DFT results

substitutional Mg on the Al site with a paired N vacancy at the 180° domain boundary on the (11-20) plane in wurtzite AlN, the armchair inversion boundary, charge +2, defect at (0.333, 0.667, 0) and (-0.333, 0.333, 0) of the non-polar parent's cell, one defect per 107 Å² of wall, wall moving held flat by HSE06 on r2SCAN+rVV10 geometries (remark: not checked against measurements; uncorrected for its images' field, which can attract the wall) -> highest overall energy barrier for domain-wall motion past the defect in the easier direction 2.312 eV, E_a for domain-wall motion past the defect (overall, hard direction) 2.547 eV